Computed values

MnHfSb2 (manganese hafnium antimonide) (space group P-3m1), (10-10) facet, 3.4 Å thick by PBEsol -> net magnetization 0.76 μ_B/atom
Fe5Sb4 (iron antimonide) (space group Imm2) by r²SCAN+rVV10 -> net magnetization 1.32 μ_B/atom
CoNi2 intermetallic (space group Immm), (001) facet, 3.7 Å thick by r2SCAN -> net magnetization 1.20 μ_B/atom
Mn2ZrWO8 (space group Cmmm) by PBEsol+SOC (remark: not the ground state) -> net magnetization 0.67 μ_B/atom
A15 AlV3 by PBEsol -> net magnetization 0.10 μ_B/atom
AlIn2MnS8Zn2 (space group C2/m) by OFR2 -> net magnetization 0.29 μ_B/atom
BiF8FeSb (space group Cm) by PBEsol -> net magnetization 0.36 μ_B/atom
U2BiN2 (uranium bismuth nitride) (space group I4/mmm) by LDA -> net magnetization 0.60 μ_B/atom
BrCs2I5U (space group I4mm) by r2SCAN -> net magnetization 0.22 μ_B/atom
ZrTiMoO6 (zirconium titanium molybdenum oxide) (space group P1) by PBEsol -> net magnetization 0.22 μ_B/atom
Cl2F4MoNa2 (space group C2/m) by PBEsol -> net magnetization 0.22 μ_B/atom
Cl5Cs2FIr(100) (space group I4mm), 14.2 Å thick by PBEsol -> net magnetization 0.11 μ_B/atom